With LDA, we obtain for ScNiAl4 in P2_1/m, #11 a DOS within ~0.4 eV of EF of 0.338 states/eV per atom.
With HSE, we obtain for the (110) facet of AuAgCu2 in Pmmm, #47 (4.4-Å-thick slab) a calculated Eg of 0.00 eV.
Calculations on TaMo6 in I4/mmm, #139 with EAM (force field) yield an isotropic shear modulus μ (Hill approximation) of 113.5 GPa, a modulus of elasticity (Hill average) of 296.0 GPa, a c11 of 410.8 GPa, a c12 of 171.2 GPa, a c13 of 172.2 GPa and a c33 of 413.2 GPa.
With r²SCAN, we obtain for a neutral Te-on-Ge antisite (site 1 of 4) in Cu2GeTe3 in P1 (24-atom cell) an average nearest-neighbor outward relaxation at the defect site of 0.295 angstrom and a maximum displacement of a host atom from its unrelaxed position of 0.489 angstrom.
Calculations on the (110) facet of Sr8RhAu2 in C2/m, #12 (7.6-Å-thick slab) with BEEF-vdW yield a work function Φ of 2.78 eV.
With N12, we obtain for the (010) facet of Rh6NiAl5 in Cmmm, #65 (12.6-Å-thick slab) a work function Φ of 4.60 eV.
Calculations on the (11-20) facet of TaAs in P6_3/mmc, #194 (10.0-Å-thick slab) with r²SCAN yield a DOS within ~0.2 eV of EF of 0.378 states/eV per atom.
Calculations on neutral v_Ir in MgIr2O6 in P4_2/mnm, #136 (calculated in a cell of 36 atoms) with MS0 yield a DOS within ~0.4 eV of EF of 0.463 states/eV per atom.
With GGA-PBEsol, we obtain for the (11-20) facet of Co2NiAl4 in R3m, #160 (6.8-Å-thick slab) a γ_surf of 1.89 J m-2.
Calculations on LaRhGa4Ge2 in P4/mmm, #123 with r²SCAN yield an atomic volume of 19.0 Å^3/atom.
Calculations on the (001) facet of InNiO3 in Pnma, #62 (5.1-Å-thick slab) with HSE (remark: doubtful: it includes the strain energy of another functional's geometry) yield a γ_surf of 1.06 J m-2.
With LDA, we obtain for MgGaAlSe2Te2 in P1, #1 (remark: doubtful: it includes the strain energy of another functional's geometry) a ΔHf of -0.65 eV atom⁻¹.